With r²SCAN+rVV10, we obtain for Y8AuTe4Se3 (R-3m) a density of states at the Fermi level of 0.52 per eV per atom. Calculations on Ta6Fe5Co (Immm) with r²SCAN yield a density of states at the Fermi level of 0.62 per eV per atom.